crystal; system; method; remark; Ga 2p XPS binding energy shift vs. the mean over Ga atoms in the defect-free film [eV]
amorphous InGaZnO4 cooled from the melt at 3 K/ps; "Ga atom (neighbours O at 1.81, 1.93, 1.97, 1.98 and 2.00 Å; nearest metal Zn at 3.09 Å; 3.71 Å from the defect) at interstitial H (charge +1; as a hydroxyl; nearest metals Zn at 2.4 Å, Zn at 2.5 Å, In at 2.7 Å, Ga at 2.7 Å and Zn at 2.8 Å)"; HSE06 ΔSCF on r2SCAN geometries; "not checked against measurements; a learned potential made the glass; includes a lasting rearrangement of the glass; without the cell's charged background, about 0.2 eV higher per unit of positive charge"; -0.58